Simulation summary

According to DFT-PBEsol, a neutral beryllium vacancy (V_Be) in BeTa2 (I4/mcm) (Ta-rich case, periodic cell with 24 atoms) has an E_f of 2.04 eV.
According to DFT-PBE, F substituting for O in a sheet of SnO (12.5% F) has a vertical distance between the top and bottom atoms of 2.450 Å, a ⟨d_NN⟩ (dopant site, 4-fold coordination) of 2.413 Å and a change in the in-plane area per atom of -0.005 %.
At the DFT-PBEsol level, Te substituting for Br in LiCrPBr (P3m1) (1 in 9) shows a net μ_spin per cell of 26 μB and a maximum site-projected spin moment of 2.913 μB.
According to DFT (LDA), Ba2Sr2MoRuO8 (Amm2) has a mixing energy relative to BaSrRuO4 and BaSrMoO4 in the I4mm structure of -65.75 meV atom⁻¹.